RPBE on r2SCAN geometries gives a single Ta vacancy in amorphous Ta$_{39}$Al$_{14}$N$_{47}$ (site-averaged) (remark: not checked against measurements; a learned potential made the glass; sites were chosen for an easy hop of the host's atom) a Ta–vacancy exchange barrier for a neighbouring Ta atom of 1.44 eV.
r2SCAN+rVV10 gives an O vacancy near the interface of amorphous SiO2 on amorphous InGaZnO4 (model 2) (0.5 Å into the amorphous InGaZnO4 from interface 2, total charge 0, reaction: among the atoms of the O vacancy + H2, a step that breaks In-Si, Zn-O and H-H and forms In-O, In-O, In-O, In-H, Zn-O, Zn-O and Si-H) (remark: one path at one site in one model; a more direct path may be much lower; not checked against measurements) a TS energy referenced to the separated reactants, neutral site and gas-phase H$_2$ of 1.41 eV.
r2SCAN-D4//ωB97X-D3(BJ) gives the reaction WOBr3(g) → WBr3(g) + O(g) (remark: not checked against measurements) a BDE(0 K) of 7.29 eV.
PBE0-D3(BJ)//ωB97X-D3(BJ) predicts that the gas-phase dissociation BMe2(AsH3) → BMe(AsH3) + CH3 (remark: not checked against measurements; a ground state's spin is unsure; the neutral has a lower form) has a BDE(0 K) of 3.90 eV.